Calculated properties

Formula; Symmetry; Case; Functional; Magnetic moment of Fe in the lowest-energy state [Bohr magnetons]
W2C (tungsten hemicarbide); P-31m, trigonal; vacancy-assisted Fe migration, occupying the W lattice site, associated with a missing W atom; optB86b-vdW on r2SCAN geometries; 1.56